Calculated properties

At the r²SCAN level, cleavage along a (001) plane decorated with H interstitials in tetragonal MoSi2 (I4/mmm) (C11b-type structure, H coverage 2.44 nm⁻² (1 per 4 in-plane primitive cells), neutral supercell, cut across a 1.33 Å interplanar gap, both faces Si-terminated) (remark: not checked against measurements) shows a change in relaxed work of separation per H atom (bulk-to-surface segregation energy, negative if embrittling) of -1.89 eV, a relative change in relaxed work of separation with respect to the pure crystal of -15.0 % and an ideal work of separation to form two relaxed surfaces of 4.19 J/m². According to RPBE on rescaled r2SCAN geometries, cleavage along a (111) plane decorated with H interstitials in cubic Rh (Fm-3m) (H areal density 15.99 nm⁻², i.e. 1 per 2D primitive cell, uncharged cell, interlayer spacing 2.19 Å at the cut) has a change in relaxed work of separation per H atom (bulk-to-surface segregation energy, negative if embrittling) of -0.69 eV and a relative change in relaxed work of separation with respect to the pure crystal of -47.0 %. According to r²SCAN, cleavage through a sheet of interstitial H in the (01-12) plane of LiTaO3 (R3c) (LiNbO3-type structure, 7.12 H per nm² or 2 per primitive cell of the plane, neutral cell, cut between atomic planes 1.03 Å apart, with Li outermost on one side and O on the other) (remark: not checked against measurements; may depend on the slab's thickness) has a change in relaxed work of separation per H atom (bulk-to-surface segregation energy, negative if embrittling) of -1.19 eV, a relative change in relaxed work of separation with respect to the pure crystal of -61.9 % and an ideal work of separation to form two relaxed surfaces of 0.833 J/m². According to PBEsol on rescaled r2SCAN geometries, cleavage along a (111) plane decorated with H interstitials in cubic Ir (Fm-3m) (hydrogen sheet concentration 7.82/nm², equivalent to 1 in every 2 primitive planar cells, neutral supercell, split at an interlayer distance of 2.22 Å) has a change in relaxed work of separation per H atom (bulk-to-surface segregation energy, negative if embrittling) of -1.42 eV and a relative change in relaxed work of separation with respect to the pure crystal of -33.6 %.